First-principles data

[TASK] a Si vacancy near the interface of SiO2 on 4H-SiC(11-20), 6.8 Å into the 4H-SiC from interface 1, at a site bonded to 4 C (remark: one site in one model; shallow levels aren't counted; the defect moves or rebonds away from this site): thermodynamically stable charge state with EF at the 4H-SiC valence band maximum = 2 e, stable charge state at the CBM of 4H-SiC = -3 e
[HISS] interstitial O atom close to the interface between Al2O3 and 4H-SiC(0001), 0.4 Å into the amorphous Al2O3 from interface 2, the C face, (000-1), of 4H-SiC against Al2O3, bonded to 1 C + 2 Si at charge +2, bonded to 1 Al + 1 C at charge -2 (remark: one site in one model; shallow levels aren't counted; includes a wider rearrangement of the stack; involves a charge that breaks a bond of the interface's own; its depth differs with its charge): thermodynamically stable charge state with EF at the 4H-SiC valence band maximum = 2 e, stable charge state at the CBM of 4H-SiC = -2 e